Calculated properties

SiC in P6$_3$mc, wurtzite, uniaxial tension along [10$\bar{1}$0], all other stress components relaxed by r2SCAN meta-GGA => lateral strain normal to both the tensile axis and [$\bar{1}$2$\bar{1}$0] at 15% elongation -0.9 %, lateral strain normal to both the tensile axis and [$\bar{1}$2$\bar{1}$0] at 17.5% elongation -0.9 %, lateral strain normal to both the tensile axis and [$\bar{1}$2$\bar{1}$0] at 20% elongation -0.8 %
amorphous Al$_2$O$_3$ slab with an areal density of 7.2 OH per nm², etch step *Al + *OH + HI(g) → *Al-I + H2O(g) (HI turning OH into H2O), 1.11 nm² surface cell by r2SCAN+rVV10 (remark: not checked against measurements; a better way to the gas may need less; a higher saddle may lie on the way; a lower path may exist; one patch of a glass that a learned potential made; other bonds change too; the saddle covers only a later part of the step; the surface is metastable, as it has a lower form) => maximum energy climb along the path through desorption, from any state to a later one 0.66 eV
SiH$_2$I$_2$* → SiH$_2$I* + I* over Si-terminated tetragonal WSi$_2$(112) in the presence of 4.8 CH$_3$ per nm², surface cell area 1.24 nm² by r2SCAN+rVV10//rev-vdW-DF2 (remark: not checked against measurements; the surface itself rearranges) => Δ$_r$E for separately adsorbed species -0.16 eV
gas-phase ion-pair formation e⁻ + ScCl3(NMe3) → ScCl2(NMe3)⁺ + Cl⁻ + e⁻ by ωB97M-V//ωB97X-D3(BJ) (remark: not checked against measurements) => reaction threshold energy from thermochemistry at 0 K 7.69 eV
Pb$_2$ZrTiO$_6$ in R3m, Pd dopant on a Pb site (Pd$_\text{Pb}$), at the 3a Wyckoff position, CN = 9 (O), d$_{avg}$ = 2.77 Å, growth conditions most favourable for incorporation, Δμ(Pd) = 0 eV, Δμ(Pb) = -1.25 eV, zero = pure element by r2SCAN with HSE06 band edges + a polaron self-interaction correction (remark: a lower state may be missing; not checked against measurements) => formation energy at the VBM for charge state +1 0.35 eV
bare monoclinic ZrO2(-111), C atom (in C2H5; bonded to 2 H and C, and to Zr of the surface; C-C 1.53 Å, C-surface Zr 2.39 Å) of the adsorbed product of the step ZnEt* → Zn* + Et* (earlier: ZnEt2 dissociates at its bond to Et), coverage 0.75 per nm² by r2SCAN+rVV10 (remark: the product may have lower forms) => C-H bond length (min) 1.10 Å, largest bonded C–H distance 1.11 Å, height relative to the topmost heavy atom of the surface before adsorption 0.8 Å
HfSiO4 in I41/amd, Zn on Hf's site, charge -1, spin 1/2, about Cs symmetry, nucleus: O with 1 Si at 1.63 Å and 2 Hf at 2.12 to 2.30 Å, 2.64 Å from the atom with the most spin, mean of 2 alike by HSE06 hybrid DFT (remark: this charge is never the stable one) => ¹⁷O principal hyperfine coupling constant (smallest in magnitude) 1.48 MHz, ¹⁷O HFC principal value A$_{ii}$ (second largest in magnitude) 1.77 MHz, ¹⁷O principal hyperfine coupling constant (largest in magnitude) -22.0 MHz, core correction A$_{1c}$ to the ¹⁷O Fermi-contact hyperfine coupling 6.36 MHz
Co in Fm-3m, Br trapped at a vacancy, ferromagnetic, Br next to 12 Co, including the vacancy's formation, Br taken from HBr with release of H2 by PBEsol on rescaled RPBE geometries (remark: not checked against measurements) => solution energy E$_{sol}$ excluding zero-point energy 2.91 eV, solution energy including RPBE zero-point energy 2.90 eV
monoclinic HfO$_2$(001) hydroxylated to 7.6 bridged OH groups/nm², C atom (bonded to H, 2 C and Hf, and to Hf of the surface) of intact adsorbed HfCp(NMe2)3, coverage 0.95 × 10¹⁴ cm⁻² by r2SCAN on r2SCAN+rVV10 geometries (remark: partly dissociated, with a bond stretched by over 18%; at best metastable, as a reacted form is lower) => ground-state QTAIM charge of C -0.26 e, Bader charge on C in the core-hole state, including the charge of the hole -1.33 e, number of electrons gained by the adsorbate on core-hole formation from Bader analysis, which overestimates the charge transfer 0.15
a-SiO$_2$ on a-InGaZnO$_4$ (model 2), added Cu atom (bonded to 3 O at 1.83 to 1.88 Å; 4.5 Å into the amorphous InGaZnO4 from the interface) at Cu on Ga's site with added H (charge 0; spin moment 1 μB; 3.6 Å into the amorphous InGaZnO4 from the interface) in a stack by HSE06 hybrid DFT (remark: one small model of the interface; a lower structure may be missing) => IAO partial charge on Cu in the ground state 1.29 e
α-quartz GeO$_2$ in P3$_1$21, complex of a F dopant on an O site and a Si dopant on a Ge site (F$_\text{O}$–Si$_\text{Ge}$), charge 0, spin 1/2, about C1 symmetry, nucleus: O with 2 Ge at 1.74 to 1.77 Å, 1.77 Å from the atom with the most spin by HSE06 hybrid DFT (remark: this charge is never the stable one) => site-projected net spin of p character (PAW sphere) 0.092 electrons
surface step SiHCl$_3$* → SiHCl$_2$* + Cl* on the Ni termination of δ-Ni$_2$Si(100) (cell axes b < a < c) covered beforehand with 2.9 PF$_3$ per nm², surface cell area 1.05 nm² by rev-vdW-DF2 (remark: this method missed its lab check on clean surfaces' barriers; the layer rearranges into a higher form than its reference, and a lower one may exist) => reverse reaction barrier with respect to separately adsorbed products 1.16 eV, E$_a$,app (from the gas-phase reactant) -0.79 eV, transition-state destabilisation relative to the clean surface, both energies referenced to the gas (positive = less stable) 0.53 eV